When Rb2AgAlBr6 (Fm-3m, no. 225) is calculated with PBEsol, the formation energy is -1.34 eV/atom.